Computed values

formula; space group; system; experimental value; method; remark; result
ordered AlP0.75As0.25; Amm2; -; -; r²SCAN; -; CBM effective mass 0.31 m₀
MgSc2GeO6; P2_1/c; P = 5 GPa; -; r2SCAN+D3(BJ); -; CBM effective mass 1.84 m₀
Ca2CuO2Br2; -; sheet, +2.4% in-plane biaxial strain; -; r²SCAN; -; "DOS near EF (about ±0.2 eV) 0.135 states/eV per atom; energy difference ΔE with respect to the unstrained lattice 13.14 meV/atom; average in-plane stress (tensile positive) 3.925 N/m"
YCoGa5; P4/mmm; -; -; GGA-PBE; -; V/N 17 Å³ per atom
K2Sn2Se5; C2/c; P = 3 GPa; -; GGA-PBEsol; -; direction-averaged hole mass mh (harmonic mean) 0.859 m₀
fluorite TiO2; Fm-3m; -; "TiO2 (P42/mnm): Poisson's ratio = 0.28 (296 K, purity 99.6%, sample density 4.01 g/cm3); TiO2 (phase not stated): shear modulus = 111 GPa; TiO2 (rutile, P42/mnm): Young's modulus = 282 GPa (polycrystal, 298 K)"; r²SCAN; -; "G_Hill 96.70 GPa; polycrystalline Young's modulus (Hill) 259.8 GPa; energy relative to the C2/m phase 282.4 meV/atom; ν_VRH 0.343"
HfPtSi; F-43m; -; -; rev-vdW-DF2; -; heat of formation -1.0 eV/atom
PbGa2H2; P-3m1; -; -; optB88-vdW; -; DOS near EF (about ±0.2 eV) 0.168 states/eV per atom
ordered Ba0.5Sr0.5In2P2; P-3m1; with the lattice vectors of BaSrIn4As4; -; GGA-PBE; -; "average nearest-neighbor distance 2.849 Å; mean distance between the phosphorus site and the 3 closest atoms 2.747 Å"
TaNbO5; Pmc2_1; -2.25% biaxial strain in (001), no Poisson relaxation; -; r²SCAN; doubtful: a control may not isolate what it is meant to, or may not be quite as described; calculated electronic band gap 3.3 eV
Ta2O5; Cmmm; (001) biaxial strain, ε = +1%; -; mBJ; -; direction-averaged hole mass mh (harmonic mean) 2.708 m₀
MgCr4S8; R3m; +3% [11-20] uniaxial strain; -; GGA-PBE; -; V/N 19 Å³ per atom
Ti2AlCu; P4mm; -; -; AM05; -; heat of formation -0.2 eV/atom
NaInTe2; I4/mcm; P = 2 GPa; -; r²SCAN; -; calculated smallest valence-to-conduction band gap at the same k-point 1.106 eV
CoIr2NiSi4; Pm; (001) biaxial strain, ε = -1%; -; GGA-PBEsol; -; DOS near EF (about ±0.2 eV) 0.297 states/eV per atom
CsGeI2Br; Pmmm; +2% uniaxial strain along [100]; -; GGA-PBE; -; V/N 41 Å³ per atom
NbNO; I4_1md; -1% [110] uniaxial strain; -; WC; -; "energy difference ΔE with respect to the unstrained lattice 0.713 meV/atom; stress along the uniaxial loading direction (positive for tension) -1.730 GPa"
PdPt5GeSi5; Pm; -; -; PET-OMat-S (machine-learned potential); -; heat of formation -0.5 eV/atom
ordered Si1.5Ge0.5C; Imm2; (001) biaxial strain, ε = -3%; -; r²SCAN; -; V/N 13 Å³ per atom
Ti3Mo3Al2C4; P3m1; -2% biaxial strain in the (10-10) plane; -; GGA-PBE; -; V/N 12 Å³ per atom
Bi2RuVO6; P4/mmm; P = 12 GPa; -; GGA-PBEsol; -; magnetic moment per atom 0.1 μB/atom
Re3MoO12; P4/mmm; -; -; r²SCAN; doubtful; heat of formation -1.8 eV/atom
Tl3AsO3; R3m; -; -; SevenNet-l3i5 (machine-learned potential); doubtful: the cell is unstable against strain in DFT; "c44 2.82 GPa; ν_VRH 0.377; polycrystalline longitudinal elastic wave velocity vl 1.567 km/s; transverse wave speed cT in a polycrystalline solid 0.695 km/s; Debye temperature from elastic constants 82.59 K"
ordered In0.75Ga0.25; Cmmm; -; -; GGA-PBEsol; -; V/N 24 Å³ per atom